First-principles data

* uncovered (111) face of copper, surface Cu atom (bonded to 9 Cu, and to C of the adsorbate; 0.1 Å above the adsorbate-free surface's top heavy atom; one of 2 alike) beside intact adsorbed C2F4, coverage 1.14 per nm²: RPBE ΔSCF on r²SCAN+rVV10 geometries (remark: its lab check passed, but had no case like this) Cu 2p3/2 binding energy (referenced to the Fermi level, calibrated to one measured line) 932.87 eV, copper 2p3/2 core-electron binding energy shift (ΔCEBE) from the same level in the substrate 0.06 eV